Simulation summary

* HfTiN2 (R-3m): the Boltzmann equation for a metal (r2SCAN, scaled by Ziman's formula, with PBEsol's spin-orbit correction) phonon-limited resistivity at 77 K by Ziman's formula 2.45 μΩ cm